Simulation summary

Ga3Ir3Ti2HfMg3 [Imm2, #44] was studied in rev-vdW-DF2 (remark: doubtful: it includes the strain energy of another functional's geometry), where its formation energy equals -0.48 eV per atom. Within DFT (r2SCAN), TaNb3W2Zn2 intermetallic [I4mm, #107] is found to have a formation energy of -0.04 eV per atom. Within TM, Zr8AlIn intermetallic [P4/m, #83] is found to have a formation energy of -0.19 eV per atom. Within RPA@r2SCAN, LaOH [F-43m, #216] is found to have a formation energy of -2.32 eV per atom. the tin carbide Sn5C3 [R3m, #160] was studied in mBEEF (remark: doubtful: it includes the strain energy of another functional's geometry), where its formation energy equals 0.69 eV per atom. Within DFT (PBEsol), the scandium copper aluminum germanide Sc3CuAl3Ge2 [P-62m, #189] is found to have a formation energy of -0.68 eV per atom. Within DFT (r2SCAN), the mercury gallium selenide HgGa2Se2 [R-3m, #166] is found to have a formation energy of -0.52 eV per atom. Sn4Ca2Se5S [Cmmm, #65] was studied in mBEEF, where its formation energy equals -0.95 eV per atom. MgZnGa [F-43m] was studied in DFT (PBEsol), where its formation energy equals -0.05 eV per atom. Within r2SCAN+SOC, Hf3Zr2TiSn2 intermetallic [Fmmm, #69] is found to have a formation energy of -0.30 eV per atom. Within hybrid DFT (HSE06), the potassium actinium scandium selenide K2AcScSe4 [P2/m, #10] is found to have a formation energy of -1.87 eV per atom. Within DFT (LDA), the lithium strontium phosphide LiSrP [R-3m, #166] (remark: doubtful: it includes the strain energy of another functional's geometry) is found to have a formation energy of -0.92 eV per atom. Within GAM, Ag7Sn intermetallic [Fm-3m, #225] is found to have a formation energy of -0.04 eV per atom. CTe2 [Pa-3, #205] was studied in vdW-DF2, where its formation energy equals 0.89 eV per atom. Within RPA@r2SCAN, L12 Ir3Hf is found to have a formation energy of -0.82 eV per atom. Within RPA@r2SCAN, MoSi2-type AlAu2 is found to have a formation energy of -0.31 eV per atom. In the lab, AlAu2 (γ) shows a formation enthalpy of -104.7 kJ/mol.